Calculated properties

With r²SCAN, we obtain for Mg2Hg4Se5S (Cm) (-0.75% biaxial strain in the (100) plane) a ΔE vs. the undeformed cell of 0.673 meV atom⁻¹ and an average in-plane normal stress (+ tensile, − compressive) of -0.515 GPa.

With MACE-MPA-0 (machine-learned potential), we obtain for LaYBi2 (R-3m) (-1% biaxial strain in the (10-10) plane) a ΔE vs. the undeformed cell of 1.860 meV atom⁻¹ and an average in-plane normal stress (+ tensile, − compressive) of -0.871 GPa.

Calculations on chromium disilicide (Fddd) (ε_biax = +1% in the (001) plane) with GAM yield a ΔE vs. the undeformed cell of 3.350 meV atom⁻¹ and an average in-plane normal stress (+ tensile, − compressive) of 5.665 GPa.

With r²SCAN+D3(BJ), we obtain for normal spinel magnesium aluminum oxide (uniaxial strain ∥ [111]: +2.4%, transverse dimensions constant) a ΔE vs. the undeformed cell of 6.745 meV atom⁻¹ and a σ (uniaxial, tension positive) of 9.509 GPa.

With SevenNet-l3i5 (machine-learned potential), we obtain for TaVTi4Ga2 (I4/mmm) (-2% biaxial strain in the (001) plane) (remark: doubtful: it relaxed to a cell whose proportions differ from the given one's by over 8%) a ΔE vs. the undeformed cell of 1.259 meV atom⁻¹ and an average in-plane normal stress (+ tensile, − compressive) of -0.585 GPa.

Calculations on tetradymite-type Bi2Te2Se (R-3m) (+3% uniaxial strain along [1-100]) with rVV10 yield a ΔE vs. the undeformed cell of 4.587 meV atom⁻¹ and a σ (uniaxial, tension positive) of 1.448 GPa.

With r²SCAN+SOC, we obtain for tungstic oxide (P2₁/c) (applied [001]–[010] shear of +3.6%) a ΔE vs. the undeformed cell of 2.798 meV atom⁻¹ and a σ_shear of 1.826 GPa.

Calculations on CaN2Cl2 (C2/m) (+1.6% biaxial strain in the (001) plane) with MACE-MPA-0+D3(BJ) (machine-learned potential) yield a ΔE vs. the undeformed cell of 0.981 meV atom⁻¹ and an average in-plane normal stress (+ tensile, − compressive) of 0.374 GPa.

With r²SCAN, we obtain for Al₆P₃AsSb₂ (P3m1) (uniaxial strain ∥ [0001]: +0.5%) a ΔE vs. the undeformed cell of 0.270 meV atom⁻¹ and a σ (uniaxial, tension positive) of 0.731 GPa.

With OFR2, we obtain for ScInN2 (Pmmn) (-3% uniaxial strain along [001]) a ΔE vs. the undeformed cell of 10.98 meV atom⁻¹ and a σ (uniaxial, tension positive) of -9.912 GPa.

Calculations on CsH₂I (Pmmn) (ε_biax = +2.4% in the (001) plane) with PBEsol yield a ΔE vs. the undeformed cell of 1.724 meV atom⁻¹ and an average in-plane normal stress (+ tensile, − compressive) of 0.365 GPa.

With PBEsol, we obtain for bismuth tetratitanate (C2/m) (ε_biax = +2% in the (001) plane) a ΔE vs. the undeformed cell of 7.876 meV atom⁻¹ and an average in-plane normal stress (+ tensile, − compressive) of 5.149 GPa.